Simulation summary

α-quartz SiO₂(10-10), vicinal silanol density 7.6 nm⁻², band of the Si-O stretch of OH bonded to Si (the lower in wavenumber of 2 such; 3 modes per cell) at the reacting site before the step O-H* + HfCl4 → O-HfCl3* + HCl, slab model with a cell area of 1.3 nm² / PBEsol / average length of the bonds undergoing the stretching vibration: 1.645 Å